DFT results

Crystal & Space group & Case & Functional & Remark & Result \\
\hline
(1 0 1) YbAu₂Si₂ surface & I4/mmm & a half-occupied layer of Yb termination above Au & r²SCAN & - & work function Φ 3.51 eV \\
Ag₂ZnO₄ & I4₁/a & vacant oxygen site & r²SCAN with HSE06 band edges & further charges may be stable; The perfect crystal gains by a distortion that a defect or a carrier set off in another calculation, so it is probably unstable at 0 K, and these numbers are for the undistorted form & number of singly occupied orbitals in the +1 charge state 1; number of singly occupied orbitals in the 0 charge state 0.00; number of singly occupied orbitals in the -1 charge state 1; number of singly occupied orbitals in the -2 charge state 0.00 \\
Ca2Pt4Ga3Al & P-4m2 & (001) surface, ending in Ga over 2 Pt & r²SCAN & - & work function Φ 4.66 eV \\
Sb2AsS2 & C2/m & (20-1) surface, ending in Sb over SbAsS, from the bulk band edges & r²SCAN+rVV10 & - & electron affinity 4.03 eV \\
Ba₃Mn₂O₈ (barium manganate(V)) & R3̄m & neutral vacant oxygen site, O-rich growth conditions, 6c site at fractional coordinates (0, 0, 0.33) & r²SCAN+U & - & defect formation enthalpy ΔH_f 3.18 eV \\
(1 0 0) beta-calcium tetraborate surface & - & B termination above 2 O, from the bulk band edges & HSE & - & ionization potential 9.08 eV \\
(1 1 1̄) Rb₄Fe₂O₅ surface & C2/c & RbO termination above Rb, from the bulk band edges & HSE & - & electron affinity -0.03 eV \\
SrRuO4 & I41/a & neutral O vacancy, O-rich & r²SCAN & - & defect formation enthalpy ΔH_f 2.45 eV \\
PdAuF5 & P-1 & (01-1) surface, ending in F over F and PdAuF & r²SCAN & - & mean tensile surface stress (τ_11 + τ_22)/2 0.5 N/m \\
Cs₄Mg₃H₁₀ & Cmce & magnesium-site zinc, 4a (0, 0, 0) & r²SCAN with HSE06 band edges & - & ε(2+/0) − E_v 1.81 eV; E_c − ε(2+/0) 2.46 eV \\
(011̄2) Rb₂LiGaF₆ surface & R3̄m & Rb termination above F, from the bulk band edges & HSE & - & electron affinity -0.32 eV \\
SrCa(O₂)₂ & C2 & - & r²SCAN & - & average volume per atom 13.8 A^3/atom \\